{"formula": "orthorhombic Al3 N4 Sc1", "sg": "#38", "case": "2 GPa", "xc": "MACE-MPA-0 (machine-learned potential)", "V/N [Å³/atom]": 11.5}
{"formula": "TiPtS2Se2", "sg": "P-3m1", "xc": "LDA", "second-order elastic constant C33 [GPa]": 61.68, "second-order elastic constant C44 [GPa]": 36.96, "Poisson's ratio (Voigt–Reuss–Hill average)": 0.222}